PBEsol predicts that GaAlIn2O6 (Cm) has a mixing energy relative to InAlO3 and InGaO3 in the C2/m structure of 3.747 meV/atom.